Crystal, Symmetry, Functional, Hill-averaged shear modulus G_H [GPa], Isotropic Young's modulus in the Voigt–Reuss–Hill (VRH) scheme [GPa], Elastic constant C11 [GPa], Elastic constant C12 [GPa], Elastic constant C44 [GPa]
NdFeS3, No. 221, PET-OMat-S (machine-learned potential), 20.53, 57.07, 124.8, 66.80, 16.25